Compound & Space group & System & Method & Remark & Highest zone-center phonon [cm-1] \\
\hline
Pt2SeS & Fmmm & -0.75% uniaxial strain along [100] & DFT-PBEsol & without LO-TO splitting & 400 \\
B2 CoAl & Pm-3m, no. 221 & +1.5% [001]/[110] shear strain & PET-OMat-S (machine-learned potential) & without LO-TO splitting & 337 \\
tetragonal VIr & - & - & HSEsol & without LO-TO splitting & 265 \\
AgAlSiSe4 & I-4 & - & MACE-MPA-0 (machine-learned potential) & without LO-TO splitting & 392 \\